Computed values

crystal  symmetry  system  theory  remark  result  observed
ZnRhSi2  P4/nmm  +4.5% uniaxial strain along [010], other dimensions held  hybrid DFT (HSE06)  -  calculated band gap 0.00 eV  -
YCu3B2  P6/mmm  -  DFT (r2SCAN)  -  density of states within about 0.2 eV of the Fermi level 0.463 states/eV per atom; shear modulus (Hill average) 77.62 GPa; Young's modulus (Hill average) 200.2 GPa; elastic constant C11 260.9 GPa; elastic constant C12 86.17 GPa; elastic constant C13 133.7 GPa  -
C2H5NO2  P1  at 4 GPa  HSE06+D3(BJ)  -  calculated band gap 6.83 eV  -
TaIrCo4  F-43m  -0.75% equibiaxial strain in (001)  hybrid DFT (HSE06)  -  density of states within about 0.2 eV of the Fermi level 0.365 states/eV per atom; spin polarisation near the Fermi level -73.56 %; largest spin moment on one atom 2.098 μB  -
SnGe14Si  R3m  -  PET-MAD-S 1.6 (machine-learned potential)  -  shear modulus (Hill average) 35.22 GPa; Young's modulus (Hill average) 88.41 GPa; elastic constant C11 110.9 GPa; elastic constant C12 37.69 GPa; elastic constant C13 30.80 GPa; elastic constant C33 121.4 GPa  -
ScFe6Ge4  R-3m  spin-parallel state  SOGGA  -  volume 12.5 Å³ per atom  -
Ag2CdSiS2Se2  C2  under biaxial strain of +1.6% in the (001) plane, other dimensions fixed  DFT (PBEsol)  -  electron effective mass 0.11 electron masses  -
MnFeCo3Pd3  P4mm  -  MACE-MPA-0 (machine-learned potential)  -  elastic constant C44 96.46 GPa; Poisson's ratio (Hill average) 0.318; longitudinal speed of sound in a polycrystal 5.097 km/s; transverse speed of sound in a polycrystal 2.634 km/s; elastic Debye temperature 370.6 K  -
rock-salt zinc monoxide  Fm-3m  under uniaxial strain of -1.5% in the [111] direction  PBEsol+D3(BJ)  doubtful  hole mass (harmonic mean over directions) 0.746 m_e  unstrained ZnO (wurtzite, P63mc): hole mass = 0.59 m_e
L12 HfPt3  Pm-3m  -  GW (G0W0@PBEsol)  -  calculated band gap 0.00 eV  -
tetragonal WO3  P4/ncc  +1.5% uniaxial strain along [001]  DFT (PBEsol)  doubtful  electron effective mass 0.26 electron masses  unstrained WO3 (P21/c): electron mass = 0.9 m_e (298 K, approximate value)
ordered Sn0.5Si0.5O2  P312  under biaxial strain of +3% in the (0001) plane, other dimensions fixed  PBEsol0  -  calculated smallest direct gap 4.466 eV  -
ordered Cd0.25Hg0.25Zn0.5S  I-42m  under uniaxial strain of -2% in the [001] direction  PET-MAD-S 1.6 (machine-learned potential)  -  energy relative to the unstrained cell 0.960 meV/atom; uniaxial stress, positive in tension -0.687 GPa  -
MnFePt2Ni4  Pmm2  +1.6% equibiaxial strain in (001)  CHGNet 0.3.0 (machine-learned potential)  -  energy relative to the unstrained cell 1.655 meV/atom; mean in-plane stress, positive in tension 1.309 GPa  -
ordered W1.5Mo0.5CuCo5  P4/mmm  pressure: 7.5 GPa  PBEsol+DMFT  -  largest lasting moment of a d shell in the paramagnet 0.483 μB; largest instantaneous moment of a d shell 1.759 μB; mass enhancement of the quasiparticles 1.524  -
IrPtCu3Al5  P4mm  -  MACE-MPA-0 (machine-learned potential)  without LO-TO splitting  highest zone-center phonon 347 cm⁻¹  -
Lu2V2O7  Fd-3m  at the lattice parameters of Lu2Zr2O7  DFT (r2SCAN)  -  magnetic moment 0.18 μB per atom  unstrained Lu2V2O7 (pyrochlore, Fd-3m): saturation moment per atom = 0.169 μB (4.2 K)
Ti2MoGe2Si4  C222  +1.5% equibiaxial strain in (100)  AM05  -  density of states within about 0.2 eV of the Fermi level 0.320 states/eV per atom  -
monoclinic disilver carbonate  -  under uniaxial strain of +2% in the [001] direction  hybrid DFT (HSE06)  -  calculated band gap 2.10 eV  unstrained Ag2CO3 (monoclinic, P21/m): band gap = 2.5 eV
NbPtCu4  F-43m  -  PET-MAD-S 1.6 (machine-learned potential)  -  volume 12.8 Å³ per atom  -
Ba6SnSiO2  P4/mmm  -  DFT (r2SCAN)  -  formation energy -1.51 eV per atom  -
TaCu3  P6_3/mmc  -  SevenNet-0 (machine-learned potential)  -  formation energy 0.11 eV per atom  -
ScPt2Cd  P4/mmm  -  MACE-MPA-0 (machine-learned potential)  -  volume 17.6 Å³ per atom  -
HfSnSe4  P-1  P-1 configuration, 67% heteroatomic pairs  rVV10  -  energy relative to the C2/m order 1.306 meV/atom  -